Calculated properties

SCAN gives Mg2SiGeO6 (Cm) (remark: doubtful: it includes the strain energy of another functional's geometry) a ΔEf of -2.6 eV atom⁻¹.
BLYP predicts that germanium replacing phosphorus (next to 1 Ga and 3 In) in InGaP2 (R3m) (6.25% Ge) (remark: doubtful: the moment doesn't fit the electron count, so bands are partly filled on this k-mesh) has a net spin magnetisation per cell of 0.524 μ_B and a largest single-site spin moment (m_max) of 0.105 μ_B.
PBE gives Pt substituting for Ni in C15 LaNi2 (Fd-3m) (1 in 16) a lattice parameter along the a axis of 7.409 angstrom, a mean dopant–neighbour distance over the 6 closest atoms of 2.669 angstrom and a relative change in volume per atom of 1.496 %.
PBEsol predicts that a (10-10)-oriented surface of delta′-niobium mononitride (7.7 Å film) has an average DOS within approximately ±0.2 eV of the Fermi level of 0.483 states/eV per atom.
PBE predicts that HfZr3Nb4N8 (P-6m2) (remark: doubtful: it includes the strain energy of another functional's geometry) has a mixing energy relative to ZrNbN2 and HfNbN2 in the P3m1 structure of 0.405 meV atom⁻¹.
WC predicts that a (11-20)-oriented surface of BaNa9 (P-6m2) (3.9 Å film) has an average DOS within approximately ±0.2 eV of the Fermi level of 0.532 states/eV per atom.
PBEsol predicts that the (010) surface of Ga3P2As (Cm) (5.8 Å film) has a specific surface energy of 0.8 J/m².
r2SCAN predicts that CdZnSe2 (R3m) has a lattice parameter along the a axis of 4.159 angstrom and a c of 20.61 angstrom.
PBE predicts that the (11-20) surface of Ru2Ni (P-3m1) (6.6 Å film) has an average DOS within approximately ±0.2 eV of the Fermi level of 1.414 states/eV per atom.
PBEsol predicts that a (10-10)-oriented surface of RuCo (P-3m1) (9.2 Å film) has a magnetic moment of 0.8 μB per atom.
r2SCAN predicts that a (0001)-oriented surface of Pt2Ga3 (P-3m1) (5.3 Å film) (remark: doubtful) has an average DOS within approximately ±0.2 eV of the Fermi level of 0.263 states/eV per atom.
revPBE gives a (100)-oriented surface of ZrTiN2 (Pmmn) (4.6 Å film) a vacuum work function of 2.7 eV.